DFT results

Task: estimate the DFT (r2SCAN) result for Sc6AuGa5 in Cmmm.
Answer: L* (CIELAB colour) 79, CIELAB a* 0.00, color parameter b* 3 and chroma C* 3

Task: estimate the DFT (r2SCAN) result for Tm2Pd2In in P4/mbm.
Answer: thulium 5d occupation number per atom 2.0, centre of gravity of the occupied Tm 5d states with respect to the Fermi energy -2.57 eV, palladium 4d occupation number per atom 9.3, centre of gravity of the occupied Pd 4d states with respect to the Fermi energy -3.52 eV, indium 5s occupation number per atom 1.2 and centre of gravity of the occupied In 5s states with respect to the Fermi energy -5.75 eV

Q: What does DFT (r2SCAN) give for SrPd4CuIn2 in R-3m?
A: The ε2^inter(0.5 eV) is 55, the ε2^inter(0.75 eV) is 26, the ε2^inter(1 eV) is 12, the ε2^inter(1.25 eV) is 13, the ε2^inter(1.5 eV) is 13 and the ε2^inter(2 eV) is 9.7.

Q: What does DFT (r2SCAN) give for LaZn2Ga5 in Immm?
A: The shortest Zn–Ga distance is 2.49 Å and the shortest La–Ga distance is 3.33 Å.